## Mg5ZnO6 in C2/m, neutral O vacancy (next to 5 Mg and 1 Zn), 36-atom cell, from the pure elements
PBE results
formation enthalpy: 5.9 eV

## Sn2GeSi in P3m1, neutral Ge vacancy (next to 4 Si), 32-atom cell, from the pure elements
PBEsol+D3(BJ) results
remark: doubtful: it includes the strain energy of another functional's geometry
formation enthalpy: 1.6 eV

## RuRh in No. 166, V_Rh[0], 32-atom cell, Ru-rich
PBE results
formation enthalpy: 2.5 eV

## HfTiB2 in P21/m, neutral Ti vacancy, 32-atom cell, from the pure elements
SevenNet-l3i5 (machine-learned potential) results
formation enthalpy: 4.1 eV

## GaAlN2 in No. 156, Ga_Al[0] (site 2 of 3), 48-atom cell, from the pure elements
PBE+D3(BJ) results
remark: doubtful: it includes the strain energy of another functional's geometry
formation enthalpy: 1.9 eV

## Mg2SnBr6, neutral Mg vacancy in a sheet, 27-atom cell, from the pure elements
PBE results
formation enthalpy: 4.4 eV

## SnGe in P21/m, neutral Ge vacancy (next to 1 Ge and 3 Sn), 24-atom cell, Sn-rich
PBE+D3 results
remark: doubtful: it includes the strain energy of another functional's geometry
formation enthalpy: 1.7 eV

## Cd4ZnTe5 in No. 8, V_Te[0] (site 2 of 5), 30-atom cell, from the pure elements
r2SCAN results
formation enthalpy: 2.8 eV

## Ge2Si in No. 12, Ge_Si[0], under +0.5% of biaxial strain in the (001) plane ({311} on the underlying cubic axes), 36-atom cell, Ge-rich
PBEsol results
remark: doubtful
formation enthalpy: 0.1 eV

## MgZn5S3Te3 in No. 6, V_Zn[0] (site 5 of 5), 24-atom cell, from the pure elements
PBEsol results
remark: doubtful
formation enthalpy: 2.2 eV

## AlIr in No. 166, H_i[0], 32-atom cell, Al-rich
PET-MAD-S 1.6 (machine-learned potential) results
formation enthalpy: 0.8 eV

## SnGe2SeTe2 in No. 156, Ge_Se[0], 24-atom cell, from the pure elements
vdW-DF-C09 results
remark: doubtful: it includes the strain energy of another functional's geometry
formation enthalpy: 1.6 eV

## HfGeO4 in I41/a, neutral O vacancy, 24-atom cell, from the pure elements
MACE-MPA-0 (machine-learned potential) results
formation enthalpy: 4.2 eV

## ScBi2FeO6 in No. 146, O_i[0], 30-atom cell, from the pure elements
r²SCAN+rVV10 results
remark: not the ground state; doubtful: it includes the strain energy of another functional's geometry
formation enthalpy: 1.8 eV

## Cu4SbAs in P4mm, neutral Sb vacancy, 24-atom cell, from the pure elements
AM05 results
remark: doubtful: it includes the strain energy of another functional's geometry
formation enthalpy: 1.8 eV

## α-NaAlO2 in R-3m, neutral Na-on-Al antisite, under +1.2% of biaxial strain in the (0001) plane (on the ordered crystal's own axes), 28-atom cell, from the pure elements
MACE-MPA-0 (machine-learned potential) results
formation enthalpy: 7.4 eV

## A15 Zr3Sn in No. 223, V_Zr[0], 32-atom cell, Zr-rich
MACE-MPA-0 (machine-learned potential) results
formation enthalpy: 1.8 eV

## SrAuSi3 in No. 107, V_Si[0] (4-fold site), under +0.75% of biaxial strain in the (001) plane (on the ordered crystal's own axes), 25-atom cell, from the pure elements
PBEsol results
formation enthalpy: 0.7 eV

## CaCl2 in Fm-3m, neutral O interstitial, 24-atom cell, Cl-rich
PBE+D3(BJ) results
formation enthalpy: 0.8 eV

## Zr2Fe in I4/mcm, neutral Zr interstitial, 24-atom cell, Zr-rich
PBEsol results
formation enthalpy: 3.6 eV

## W2Mo2SeTe7 in No. 6, V_W[0] (next to 2 Se, 4 Te and 2 W), 24-atom cell, from the pure elements
rVV10 results
formation enthalpy: 1.6 eV

## Hf3ZrO8 in No. 121, V_Hf[0] (site 1 of 2), 24-atom cell, from the pure elements
PBE results
formation enthalpy: 16.5 eV

## magnesium germanium nitride in No. 166, V_Mg[0], 28-atom cell, from the pure elements
PET-MAD-S 1.6 (machine-learned potential) results
formation enthalpy: 4.9 eV

## Sb2Se2Te in No. 160, Sb_i[0], 35-atom cell, from the pure elements
PET-OMat-S+D3(BJ) (machine-learned potential) results
formation enthalpy: 2.2 eV

## HfZrTiN3 in No. 156, V_Ti[0], 24-atom cell, from the pure elements
PBE results
remark: doubtful: it includes the strain energy of another functional's geometry
formation enthalpy: 3.0 eV

## In2PAs in P3m1, neutral In-on-P antisite, 36-atom cell, from the pure elements
PBE results
remark: doubtful: it includes the strain energy of another functional's geometry
formation enthalpy: 2.6 eV

## Zr2SiGeO8 in No. 5, V_O[0] (next to 1 Si), 24-atom cell, from the pure elements
SevenNet-0+D3(BJ) (machine-learned potential) results
formation enthalpy: 6.4 eV

## Ga3Al2As5 in R3m, neutral Ga vacancy (site 2 of 3), 40-atom cell, from the pure elements
PBE results
formation enthalpy: 3.2 eV

## Y3InP4 in No. 221, Y_In[0], 32-atom cell, from the pure elements
LDA results
remark: doubtful: it includes the strain energy of another functional's geometry
formation enthalpy: -3.7 eV

## ilmenite-type magnesium metastannate in No. 148, Mg_Sn[0], 40-atom cell, from the pure elements
PET-OMat-S (machine-learned potential) results
formation enthalpy: 2.0 eV

## silica in No. 1, V_Si[0] (site 3 of 4), 24-atom cell, Si-rich
revPBE results
remark: doubtful: it includes the strain energy of another functional's geometry
formation enthalpy: 13.1 eV

## Pb4Al2TaNbO12 in No. 139, V_O[0] (next to 1 Al and 1 Nb), 40-atom cell, from the pure elements
r2SCAN results
remark: doubtful: it includes the strain energy of another functional's geometry
formation enthalpy: 5.6 eV